bixbyite indium oxide [Ia-3, #206], Ir incorporated on the In sublattice (Ir(In)), charge +3, spin 3/2, on the In site with 6 O at a mean 2.18 Å, about S6 symmetry, nucleus: Ir with 6 O at 1.93 Å, part of the defect and with the most spin by DD-PBE0 on HSE06 geometries (remark: transition-metal guests' couplings missed their lab check; the orbital term is left out, and may be large; the isotropic part lacks core polarization) -> anisotropic ¹⁹³Ir hyperfine constant b (A∥ = a + 2b) 0.27 MHz
uncoated RuAl(110) substrate, ordered monolayer of the thiol C6HF5S (R-SH → RS* + ½ H2, R = pentafluorophenyl), surface density 2.66 molecules per nm², 1 in each cell by rev-vdW-DF2 (remark: not checked against measurements; r2SCAN+rVV10's magnetism here may be an artefact) -> bare-surface work function Φ_0 4.94 eV
bare, unpassivated (101) surface of the anatase polymorph of TiO2, F atom (in C5HF6O2; bonded to C; one of 6 alike) of reacted hexafluoroacetylacetone (enol) (split into C5HF6O2 (on Ti) and H (on O)), θ = 0.86 nm⁻² by r²SCAN ΔSCF on r²SCAN+rVV10 geometries (remark: not checked against measurements; other products may be lower) -> F 1s binding energy shift with respect to F bonded to C in Hhfac vapor, average of 6 like atoms -1.07 eV, initial-state part of the F 1s shift (relative to F bonded to C in gaseous Hhfac, a mean over 6 such atoms) -0.07 eV, final-state (screening) part of the F 1s shift (relative to F bonded to C in gaseous Hhfac, a mean over 6 such atoms) -1.00 eV
amorphous In-Zn oxide (In:Zn = 2:1), In atom (bonded to 5 O at 2.08 to 2.26 Å), defect-free, quenched sample 4 by r2SCAN (remark: such values missed their lab check, which had only other elements; a learned potential made the glass) -> ¹¹⁵In quadrupolar coupling constant C_Q 163 MHz, η_Q 0.71